DFT results

| Crystal | Symmetry | Functional | Lightness (L*) | Colour parameter a* | b* coordinate in CIELAB colour space | C* (CIELAB color) |
|---|---|---|---|---|---|---|
| Mg2Rh3Te | No. 164 | r2SCAN meta-GGA | 77 | -2 | 4 | 4 |
| CaGaAs | No. 63 | r2SCAN meta-GGA | 69 | 0.00 | -6 | 6 |
| La4RuIn | No. 216 | r2SCAN meta-GGA | 81 | 1 | 2 | 2 |
| Zn3Ga2Al | No. 194 | r2SCAN meta-GGA | 97 | 0.00 | 1 | 1 |
| Ti4ZnC2 | No. 63 | r2SCAN meta-GGA | 73 | 1 | 1 | 2 |
| WMnRu2 | No. 225 | r2SCAN meta-GGA | 83 | 0.00 | -3 | 3 |
| TaNi2Ru | P4/mmm | r2SCAN meta-GGA | 84 | -1 | 3 | 3 |
| BaGaN | No. 51 | r2SCAN+rVV10 | 59 | -5 | 5 | 8 |
| YSc2Te4 | C2/m | r2SCAN+rVV10 | 63 | -5 | 0.00 | 5 |
| Hf3NiBe2Al3 | No. 189 | r2SCAN meta-GGA | 80 | 1 | 1 | 1 |
| Ca2Ag2Al | No. 12 | r2SCAN meta-GGA | 86 | 1 | 1 | 2 |
| Zr8Pd3In | No. 123 | r2SCAN meta-GGA | 82 | 0.00 | 2 | 2 |
| NbRuGa | P63/mmc | r2SCAN meta-GGA | 82 | -1 | -3 | 3 |
| Au4Be3 | No. 139 | r2SCAN meta-GGA | 88 | -2 | 11 | 11 |
| Y2Co2Ga | No. 71 | r2SCAN meta-GGA | 77 | 2 | 2 | 2 |
| TiSe | No. 11 | r2SCAN+rVV10 | 71 | 3 | 18 | 18 |